{"formula": "(2×2)-O_hcp/Ru(0001) at θ_O = 0.25", "case": "surface Ru atom (bonded to 9 Ru, and to F of the adsorbate; 1.2 Å below the adsorbate-free surface's top heavy atom; one of 2 alike) beside reacted F2 (split into 2 × F (on Ru)), adsorption density 0.99 nm⁻²", "xc": "r²SCAN on r²SCAN+rVV10 geometries", "remark": "other products may be lower", "Bader charge on Ru in the ground state [e]": 0.33, "net Bader charge of the core-ionized ruthenium atom, core-hole charge included [e]": 0.00}